Simulation summary

4H-SiC with SiO2 films on its polar faces, Si atom (bonded to 1 H at 1.46 Å and 3 C at 1.87 to 1.92 Å; bonded to the added H; 0.8 Å into the 4H-SiC from the interface at the Si face (0001) of 4H-SiC) at an O vacancy with added 2 H (charge 0; 1.0 Å into the amorphous SiO2 from the interface at the Si face (0001) of 4H-SiC) in a stack
functional: HSE06 ΔSCF
remark: atoms' shifts narrowly missed their lab check; one small model of the interface; the frozen core made Si's shifts 12% too large in test molecules
EB(Si 2p, with defect) − EB(Si 2p, same atom without defect): -0.82 eV

Si4O5N2-covered Si(001), Si dangling bond (backed by three Si, a centre of the Pb family) with added OH (charge 0; 0.7 Å into the Si from the interface; nearest its centre are O at 0.5 Å, H at 1.0 Å and Si at 1.3 Å) in a stack
functional: PBEsol on HSE06 geometries
remark: atoms' shifts narrowly missed their lab check; one small model of the interface
initial-state O 1s BE with the defect minus that without it, for one atom 3.1 Å from the defect center: 0.08 eV
initial-state Si 2p BE with the defect minus that without it, for one atom 3.2 Å from the defect center: -0.02 eV
defect-induced ΔEB(Si 2p) (initial state, one atom 3.3 Å from the defect center, lower of 2 distinct values there): -0.02 eV
initial-state Si 2p BE shift due to the defect for the atom with the higher of 2 distinct values 3.3 Å from its center: 0.14 eV
initial-state N 1s BE with the defect minus that without it, for one atom 3.3 Å from the defect center: 0.07 eV
initial-state Si 2p BE with the defect minus that without it, for one atom 3.4 Å from the defect center: 0.01 eV

TaN [P-62m], interstitial Co
functional: optB86b-vdW on r2SCAN geometries
remark: not checked against measurements; may not be converged with the cell's size
solution energy of Co relative to bulk Co: 5.27 eV

AlN, complex of Al-site Mg and Al-site Ca, charge -1, spin 1/2, about Cs symmetry, nucleus: N with 2 Al at 1.86 Å, 1 Mg at 2.08 Å and 1 Ca at 2.19 Å, with the most spin
functional: r2SCAN on HSE06 geometries
¹⁴N nuclear quadrupole coupling constant: 5.17 MHz
atomic spin population (Voronoi partitioning): 0.725 electrons

gaseous MoCl2(PMe3), name: dichloro(trimethylphosphine)molybdenum
functional: CCSD(T)//ωB97X-D3(BJ)
remark: not checked against measurements
ionization energy without geometry relaxation: 7.35 eV
AIE: 6.93 eV
vertical electron affinity (VEA): 0.66 eV

V_O+H complex in a-SnZnO with Sn:Zn = 1:2, Fermi level at the CB minimum, reservoirs ½O2 and ½H2
functional: DFT-HSE06
remark: a learned potential made the glass; not checked against measurements; some of its traps are shallow in r2SCAN, and may ionise in a larger cell
SD of E_form over sites (charge state -1): 0.54 eV

monoclinic HfO2 [P21/c], Pb on Hf's site, charge -1, spin 1/2, about C1 symmetry, nucleus: O with 2 Hf at 1.99 to 2.08 Å and 1 Pb at 2.18 Å, 2.18 Å from the atom with the most spin
functional: DD-PBE0 on HSE06 geometries
remark: this charge is never the stable one
¹⁷O isotropic hyperfine coupling constant: -63.7 MHz
anisotropic part b of the ¹⁷O hyperfine interaction (A∥ = a_iso + 2b): -15.4 MHz
CQ(¹⁷O): -2.62 MHz
atomic spin population (Voronoi partitioning): 0.094 electrons

cubic MgZn7Se8 [F-43m, cubic], Zn-site Rh, ordered alloy, 4-fold Se-coordinated 4b site, mean host bond length 2.47 Å, pure-element chemical potentials
functional: r2SCAN with HSE06 band edges
remark: not checked against measurements
energy of defect formation with the Fermi level at the gap centre: 2.42 eV
energetically most favorable charge state, Fermi level halfway between VBM and CBM: 0.00 e

rutile SnO2 [P4_2/mnm, tetragonal], complex of O-site N and Sn-site In, q = +3, S = 1/2, approximately C1 symmetry
functional: DFT-HSE06
net unpaired spin on all indium atoms combined: 0.02 electrons
net unpaired spin on all nitrogen atoms combined: 0.60 electrons
net unpaired spin on all oxygen atoms combined: 0.36 electrons
net unpaired spin on all tin atoms combined: 0.02 electrons

Si2Cl6* → 2 SiCl3* on Si-terminated CoSi2(111) with 1.8 PF3/nm² preadsorbed, cell cross-section 1.12 nm^2
functional: harmonic transition-state theory on r2SCAN+rVV10//rev-vdW-DF2
remark: the same calculation in rev-vdW-DF2 missed its lab check on clean surfaces' barriers; a lower path, on which other bonds change too, may exist; only an estimate, as no saddle converged; may be too fast, as any rise to the separated fragments isn't counted
log10 k_fwd (s⁻¹) at 200 °C: -12.6
log10 k_fwd (s⁻¹) at 300 °C: -8.3
log10 k_fwd (s⁻¹) at 400 °C: -5.3
log10 of the reactive uptake coefficient at 300 °C, excluding site blocking by the layer: -20.1

cubic Y2O3 [Ia-3, cubic], Y-site Bi, charge -1, spin 1/2, on the Y site with 6 O at a mean 2.28 Å, about C3 symmetry, nucleus: O with 4 Y at 2.25 to 2.32 Å, 5.69 Å from the atom with the most spin, mean of 3 alike
functional: DD-PBE0 on HSE06 geometries
remark: this charge is never the stable one
¹⁷O isotropic hyperfine coupling constant: -1.29 MHz
anisotropic part b of the ¹⁷O hyperfine interaction (A∥ = a_iso + 2b): -0.29 MHz
CQ(¹⁷O): -0.85 MHz
atomic spin population (Voronoi partitioning): 0.001 electrons

CsCl-type RuAl bicrystal with Mn-for-Ru substitution at its Σ5 (210)[001] symmetric tilt boundary, number of solute atoms per unit GB area = 0.84 nm⁻²
functional: DFT-PBEsol
remark: not checked against measurements
minimum E_seg with respect to an equivalent bulk RuAl site (negative if bound): -0.65 eV

Rh(hfac)(CO)2* → Rh(CF3C(O)CC(CF3)O)(CO)2* + H* step on a rhodium(111) surface precovered with 10.2 silicon atoms per nm², 1.57 nm² cell, hfac: hexafluoroacetylacetonate
functional: r2SCAN+rVV10//rev-vdW-DF2
remark: the same calculation in rev-vdW-DF2 missed its lab check on clean surfaces' barriers; the barrier may be too high, as the path starts above the reactants' lowest state; the surface itself rearranges; the slab's lower magnetic state isn't used
energy of the activated complex relative to the reactant in the gas phase: -3.08 eV

gaseous As(OEt)2, name: diethoxoarsenic
functional: binary-encounter-Bethe (BEB) theory on Hartree-Fock orbitals with an ωB97M-V threshold
remark: this method missed its lab check
maximum total electron-impact ionization cross section: 16.8 Å²

monoclinic ZrO2, interstitial O, μ_tot(q = +1) = 1 μB, μ_tot(q = 0) = 0 μB
functional: DFT-HSE06
remark: one charge is never the lowest (negative U); one vibration describes it poorly; the host also self-traps holes; from an extrapolated curve; such barriers missed their lab check, and real ones can be far lower
classical barrier to hole trapping by the defect in charge state 0, from configuration-coordinate curves: 0.04 eV
ΔEb for h⁺ capture (Marcus), initial charge state 0: 0.05 eV

α-Al2O3, Al-site Hf, q = -1, defect density 1×10²⁰ cm⁻³, without phonon-carrier scattering, orientational average
functional: HSE06 (partly with r2SCAN force constants) + T-matrix and Boltzmann transport
remark: the same calculation in r2SCAN missed its lab check on dopants that give free carriers; the defect's scattering is probably a little low; may not be converged in the phonon mesh
lattice thermal conductivity κL at 300 K including only the force-constant perturbation of the defect: 27.8 W/mK

AlH2(hfac) adsorbed on Al/Cu-terminated η2-CuAl(001) (axes b < c < a), hfac: hexafluoroacetylacetonate
functional: detailed balance with unit sticking on optB88-vdW//rev-vdW-DF2
remark: the same calculation in rev-vdW-DF2 missed its lab check on binding energies
log10 of the thermal desorption rate constant k_des in s⁻¹ at 200 °C: -18.6
log10 of the thermal desorption rate constant k_des in s⁻¹ at 300 °C: -11.9
log10 of the thermal desorption rate constant k_des in s⁻¹ at 400 °C: -7.3

GaN, complex of Ga-site Zn and Ga-site Sc, charge 0, spin 1/2, about Cs symmetry, nucleus: Sc with 4 N at 2.06 Å, part of the defect, 5.05 Å from the atom with the most spin
functional: PBEsol on HSE06 geometries
remark: not checked against measurements
scandium-45 quadrupole coupling constant (QCC): -4.97 MHz

cubic HfN [Fm-3m, cubic], phosphorus trapped by the nitrogen vacancy, P neighboring 6 Hf, incl. N vacancy formation, μ_P from P2(g), μ_N from pure N
functional: PBEsol on rescaled r2SCAN geometries
remark: not checked against measurements
E_sol (no ZPE): 2.63 eV
ZPE-corrected solution energy (ZPE from r2SCAN): 2.70 eV

p(2×2)-O/Ir(111) (0.25 ML, fcc hollow), Cl atom (bonded to Sn; one of 2 alike) of intact adsorbed SnCl4, 0.98 nm⁻² coverage
functional: PBEsol ΔSCF on r2SCAN+rVV10 geometries
remark: not checked against measurements; at best metastable, as a reacted form is lower
Cl 2p3/2 binding energy shift relative to Cl bonded to Sn in gas-phase SnCl4 (work function of the adsorbate-free surface added): -2.74 eV

hydrogenated amorphous silicon, with 10% H (modelled as H12Si108), one Kr atom, at one cell's lowest site, centred 2.83 Å from the nearest atom of the undisturbed glass, closest contact Kr to Si 3.01 Å
functional: rev-vdW-DF2 on r2SCAN+rVV10 geometries
remark: not checked against measurements; a learned potential made the glass
incorporation energy relative to the isolated gas species (negative if bound): 0.77 eV

AlH(CH3)2 adsorbed on the Al/Cu-terminated (101) surface of θ-CuAl2
functional: rev-vdW-DF2
remark: this method missed its lab check on binding energies
harmonic-oscillator adsorption free energy at 10 Pa, 200 °C: -0.09 eV
harmonic-oscillator adsorption free energy at 10 Pa, 300 °C: 0.17 eV
harmonic-oscillator adsorption free energy at 10 Pa, 400 °C: 0.42 eV

4H-SiC, complex of H at an interstitial site and Si-site Ga, 4H polytype, charge -1, spin 1/2, on the quasi-cubic site of Si, about Cs symmetry, nucleus: Si with 4 C at 1.88 to 1.89 Å, 3.97 Å from the atom with the most spin
functional: DFT-HSE06
remark: this charge is never the stable one; the isotropic part lacks core polarization
A_iso(²⁹Si): -29.3 MHz
²⁹Si dipolar hyperfine coupling T (A∥ = a_iso + 2T): -3.21 MHz

Ba-doped antipolar orthorhombic Pbca Hf0.5Zr0.5O2 with 3.12% Ba on the cation sites and 1.56% charge-compensating O vacancies on the O sites, epitaxial constraint: polar phase (001), biaxial strain 0%, orientation of lowest energy for this phase, 1 SQS, Zr16Hf15BaO63
functional: DFT-PBEsol
remark: not checked against measurements
shortest pseudocubic lattice parameter: 5.037 Å
pseudocubic lattice parameter bpc, with apc ≤ bpc ≤ cpc: 5.081 Å
longest pseudocubic lattice parameter: 5.262 Å

gas-phase protolysis MoHCp2I + HI → MoCp2I2 + H2
functional: ωB97M-V//ωB97X-D3(BJ)
remark: this method missed its lab check on activation energies
298 K activation enthalpy for the singlet channel measured from the separated-reactant asymptote: 100.2 kJ mol⁻¹

alpha-quartz GeO2 [P3_121, trigonal], complex of Ge-site Y and O-site N, charge 0, spin 1, about C1 symmetry, nucleus: Y with 5 O at 2.04 to 2.84 Å and 1 N at 2.56 Å, part of the defect, 2.56 Å from the atom with the most spin
functional: DFT-HSE06
atomic spin population (Voronoi partitioning): -0.004 electrons
atomic s spin population ρs (PAW sphere): -0.001 electrons
l = 1 component of the spin population in the atom's PAW sphere: -0.002 electrons
integrated d spin density inside the atomic PAW sphere: -0.007 electrons
f-projected spin magnetization within the atom's PAW sphere: 0.001 electrons

shorted capacitor of wurtzite Al0.67Sc0.33N (0001) on Mo(110) and under Ru(0001), 8 cation planes thick, ordered alloy with zigzag chains of the rarer cation, bcc Mo and hcp Ru strained to fit the film, abrupt single-domain model
functional: RPBE on r2SCAN+rVV10 geometries
remark: not checked against measurements
ferroelectric modulation of the two-interface mean electron barrier (P↑ minus P↓): -0.10 eV

amorphous In-Ga-Zn oxide (In:Ga:Zn = 4:1:1), O atom (bonded to 3 In and 1 Zn; 2.89 Å from the defect) at an O vacancy holding two H (charge 0; as two H on metals; the missing O was bonded to 3 In; nearest metals In at 2.1 Å, In at 2.2 Å, In at 2.2 Å, In at 3.0 Å and In at 3.4 Å)
functional: LAK on r2SCAN geometries
remark: such values missed their lab check; a learned potential made the glass
¹⁷O quadrupolar coupling constant C_Q: -2.73 MHz

LaCl3 (10-10) surface, reaction La* + Cl* + iPrOH(g) → La(OiPr)* + HCl(g) at a top La atom (originally bonded to 8 Cl), 1.96 nm^2 surface supercell
functional: r2SCAN+rVV10
remark: not checked against measurements
ligand uptake energy (negative = exothermic): 0.36 eV

unsupported (001) nanosheet comprising 6 cationic layers of m-Hf0.5Zr0.5O2 (P21/c), Hf–Zr plane-alternated film, 2×1 periodicity, bare, 1 Mg_Hf and 1 V_O per cell of area 53 Å², dopants in the middle layers
functional: LDA on r2SCAN+rVV10 geometries
remark: not checked against measurements
solution energy of magnesium for host + rock-salt MgO → Mg-doped host + monoclinic HfO2: 1.423 eV per Mg

a-In2O3, O atom (bonded to 4 In; 3.13 Å from the defect) (the higher in coupling of 2 such) at interstitial H (charge -1; as a hydroxyl; nearest metals In at 2.5 Å, In at 2.6 Å, In at 2.7 Å, In at 2.9 Å and In at 3.0 Å)
functional: HSE06 on r2SCAN geometries
remark: such values missed their lab check; a learned potential made the glass; it may ionize in a larger cell; metals trap two of the electrons, and in HSE06 such forms are almost never as stable as charge +1
¹⁷O quadrupolar coupling constant C_Q: -1.70 MHz

InP, In-site Be, charge -1, Td symmetry, local vibrational mode: the highest of 2, 3-fold degenerate
functional: HSE06 at r2SCAN's lattice
ω_harm (64-site cell, 1 k-point): 454 1/cm